Calculated properties

Compound; System; Method; Remark; Result
a free-standing (-111) film of 5 cation layers cut from monoclinic (P21/c) HfO2; with 2 × (O replaced by NH) on each face per 44 Å² cell; LDA on r²SCAN+rVV10 geometries; "not checked against measurements; sensitive to the arrangement of H"; absolute electrostatic potential energy difference between the vacuum regions on either side of the slab 0.00 eV
freestanding ZrO2 membrane with (110) faces and 8 cation layers, derived from the polar oIII polymorph (Pca2_1); c as the polar axis, uptake of 3 H2O per surface in a 37 Å² cell; r²SCAN on r²SCAN+rVV10 geometries; "not checked against measurements; sensitive to the arrangement of H"; absolute electrostatic potential energy difference between the vacuum regions on either side of the slab 0.01 eV
freestanding Hf0.5Zr0.5O2 membrane with (110) faces and 8 cation layers, derived from the polar oIII polymorph (Pca2_1); spontaneous polarization along c, Hf/Zr/Hf/Zr plane sequence, top and bottom surfaces each with 1 HF added per 37 Å²; HSE06 on r²SCAN+rVV10 geometries; "not checked against measurements; sensitive to the arrangement of H"; "absolute electrostatic potential energy difference between the vacuum regions on either side of the slab 0.00 eV; IE shift vs. bare film (from bulk Ev, avg. of both faces) 1.54 eV"
freestanding anatase-phase (I41/amd) TiO2 nanosheet with (100) faces and 8 cation layers; 2×1 slab model with a 72 Å² cross section, 2 NH3 added to each of its two faces; r²SCAN+rVV10; "not checked against measurements; sensitive to the arrangement of H"; "absolute electrostatic potential energy difference between the vacuum regions on either side of the slab 0.00 eV; IE shift vs. bare film (from bulk Ev, avg. of both faces) -1.26 eV"
unsupported (11-20) nanosheet of 10 cation layers taken from the wurtzite polymorph of ZnO (P6_3mc); each face with 1 O exchanged for NH per 29 Å²; LDA on r²SCAN+rVV10 geometries; "not checked against measurements; sensitive to the arrangement of H"; absolute electrostatic potential energy difference between the vacuum regions on either side of the slab 0.01 eV
a free-standing (100) film of 6 cation layers cut from θ (C2/m) Al2O3; indexed on a 11.8 × 2.9 × 5.6 Å cell, 2×1 cell, with 2 NH3 taken up on each face per 33 Å² cell; r²SCAN+rVV10; "not checked against measurements; some molecules are loosely bound and turn easily; sensitive to the arrangement of H"; "absolute electrostatic potential energy difference between the vacuum regions on either side of the slab 0.00 eV; IE shift vs. bare film (from bulk Ev, avg. of both faces) -2.06 eV"
(010)-oriented freestanding β-Ga2O3 (C2/m) film 10 cation layers thick; H2O adsorbed on both surfaces at 4 per 69 Å² each, indexed to lattice parameters 12.2, 3.0 and 5.8 Å; LDA on r²SCAN+rVV10 geometries; "not checked against measurements; sensitive to the arrangement of H"; absolute electrostatic potential energy difference between the vacuum regions on either side of the slab 0.00 eV
a free-standing (101) film of 6 cation layers cut from rutile (P42/mnm) SnO2; with 1 HF taken up on each face per 27 Å² cell; r²SCAN+rVV10; "not checked against measurements; sensitive to the arrangement of H"; "absolute electrostatic potential energy difference between the vacuum regions on either side of the slab 0.00 eV; IE shift vs. bare film (from bulk Ev, avg. of both faces) 0.61 eV"